[PBEsol] ordered ZnS0.5Se0.5 (space group Cm, #8): shortest Zn–neighbor distance in the first coordination shell = 2.319 angstrom, maximum distance from Zn to its first-shell neighbors = 2.441 angstrom
[r²SCAN+D3(BJ)] ordered Cd0.5Zn0.5ClBr (space group Cm, #8): shortest Zn–neighbor distance in the first coordination shell = 2.463 angstrom, maximum distance from Zn to its first-shell neighbors = 2.634 angstrom